Simulation summary

rev-vdW-DF2 predicts that a single Rh-for-Si substitution 0.6 Å under the mixed Co–Si termination of CoSi(100) has a height of Rh above the clean surface's top atoms of -0.64 Å, a displacement of Rh from the lattice site of 0.05 Å, a distance from Rh to the nearest Co of 2.36 Å, a distance from Rh to the nearest Si of 2.59 Å, a Bader charge of Rh of -0.35 e and a largest displacement of a host atom of 0.16 Å. rev-vdW-DF2 gives Si-terminated hexagonal MoSi2(10-11) with one Mo atom 4.6 Å below the surface replaced by Rh a height of Rh above the clean surface's top atoms of -4.65 Å, a displacement of Rh from the lattice site of 0.10 Å, a distance from Rh to the nearest Si of 2.54 Å, a distance from Rh to the nearest Mo of 3.10 Å, a Bader charge of Rh of -0.71 e and a largest displacement of a host atom of 0.13 Å. rev-vdW-DF2 gives Rh in place of one Mo atom 1.4 Å below the Mo(100) surface a height of Rh above the clean surface's top atoms of -1.20 Å, a displacement of Rh from the lattice site of 0.27 Å, a distance from Rh to the nearest Mo of 2.66 Å, a Bader charge of Rh of -0.80 e and a largest displacement of a host atom of 0.36 Å.